According to DFT-r2SCAN, D024 HfPt3 (space group P63/mmc) has a centre of the filled Pt d states of -3.86 eV.
At the DFT-r2SCAN level, Pt2BeSi (space group Pmn21) shows a centre of the filled Pt d states of -4.09 eV.